Simulation summary

When Ga2AlAs2Sb (P3m1, trigonal) is calculated with PBEsol, the Hill shear modulus is 35.78 GPa, the Young's modulus (Voigt–Reuss–Hill average) is 90.17 GPa, the second-order elastic constant C11 is 115.7 GPa, the second-order elastic constant C12 is 40.49 GPa, the second-order elastic constant C13 is 31.48 GPa and the second-order elastic constant C33 is 125.7 GPa.
When ordered In0.75Ga0.125Al0.125N (Pm, monoclinic) is calculated with GFN1-xTB (tight binding), the Hill shear modulus is 31.15 GPa, the Young's modulus (Voigt–Reuss–Hill average) is 82.83 GPa, the Poisson's ratio (Voigt–Reuss–Hill average) is 0.330, the theoretical Vickers hardness (Hv, empirical model) is 4.704 GPa, the polycrystalline P-wave velocity is 4.603 km/s and the transverse sound velocity vt of the polycrystalline aggregate is 2.321 km/s.